Computed values

According to r2SCAN+rVV10, one Mo atom on free-standing monolayer 1H-MoS2 with a vacancy of one Mo and three of its S neighbours (cut from the upper face) (adsorbed from above, 77-atom sheet supercell) has a highest filled level relative to the vacuum (on the atom's side) of -5.79 eV and a lowest empty level relative to the vacuum (on the atom's side) of -5.16 eV.
According to HSE06+rVV10 on r2SCAN+rVV10 geometries, one Li atom on free-standing monolayer 1H-MoTe2 with one Mo vacancy (where it lands, in a periodic sheet of 62 atoms) has a highest filled level relative to the vacuum (on the atom's side) of -4.77 eV and a lowest empty level relative to the vacuum (on the atom's side) of -3.88 eV.
At the r2SCAN+rVV10 level, one Ag atom on free-standing pristine monolayer 1H-MoS2, at 4% biaxial tension (adsorbed state, 81-atom supercell of the sheet) (remark: the spin state depends on the k-mesh) shows a highest filled level relative to the vacuum (on the atom's side) of -4.72 eV and a lowest empty level relative to the vacuum (on the atom's side) of -4.61 eV.
According to HSE06+rVV10 on r2SCAN+rVV10 geometries, single rhodium adatom on suspended monolayer HfSe2 (1T polytype) without defects (adsorbed state, 48-atom supercell of the sheet) has a highest filled level relative to the vacuum (on the atom's side) of -5.79 eV and a lowest empty level relative to the vacuum (on the atom's side) of -4.89 eV.
According to r2SCAN+rVV10, Ir adatom on a free-standing 1H-MoSe2 monolayer with two neighbouring V_Se2 column vacancies, top and bottom Se missing in each (adsorbed state, 77-atom supercell of the sheet) has a highest filled level relative to the vacuum (on the atom's side) of -5.25 eV and a lowest empty level relative to the vacuum (on the atom's side) of -4.84 eV.
At the r2SCAN+rVV10 level, one Nb atom on free-standing monolayer h-BN with a four-atom hole (one N and its three neighbours) whose 6 rim atoms are replaced by O (where it lands, in a periodic sheet of 68 atoms) shows a highest filled level relative to the vacuum (on the atom's side) of -2.87 eV and a lowest empty level relative to the vacuum (on the atom's side) of -1.89 eV.
At the HSE06+rVV10 on r2SCAN+rVV10 geometries level, isolated Li atom on free-standing monolayer h-BN with a four-atom hole (one N and its 3 neighbours) passivated by one H on each of its 6 rim atoms (adsorbed state, 74-atom supercell of the sheet) shows a highest filled level relative to the vacuum (on the atom's side) of -3.16 eV and a lowest empty level relative to the vacuum (on the atom's side) of -1.84 eV.
According to r2SCAN+rVV10, one Al atom on free-standing monolayer h-BN with a single B vacancy whose 3 rim atoms are replaced by O (where it lands, in a periodic sheet of 71 atoms) has a highest filled level relative to the vacuum (on the atom's side) of -3.13 eV and a lowest empty level relative to the vacuum (on the atom's side) of -1.69 eV.
At the HSE06+rVV10 on r2SCAN+rVV10 geometries level, Pb single atom + V_Se(top) + V_Se(bottom), same column, in free-standing 1H-WSe2 monolayer (adsorbed state, 79-atom supercell of the sheet) shows a highest filled level relative to the vacuum (on the atom's side) of -4.95 eV and a lowest empty level relative to the vacuum (on the atom's side) of -3.99 eV.
According to HSE06+rVV10 on r2SCAN+rVV10 geometries, one Pd atom on free-standing monolayer 1T-SnS2 with two S vacancies, one in each face and as close as they can be (where it lands, in a periodic sheet of 46 atoms) has a highest filled level relative to the vacuum (on the atom's side) of -6.43 eV and a lowest empty level relative to the vacuum (on the atom's side) of -4.79 eV.
At the HSE06+rVV10 on r2SCAN+rVV10 geometries level, single Cs atom on freestanding monolayer h-BN with a tetravacancy (one B and its three nearest neighbours missing) (adsorbed state, 68-atom supercell of the sheet) shows a highest filled level relative to the vacuum (on the atom's side) of -2.02 eV and a lowest empty level relative to the vacuum (on the atom's side) of -1.37 eV.
At the r2SCAN+rVV10 level, free-standing monolayer 1H-WS2 with O in place of one S of the upper face (81-atom supercell of the sheet) shows a highest filled level relative to the vacuum (upper face) of -5.95 eV and a lowest empty level relative to the vacuum (upper face) of -4.04 eV.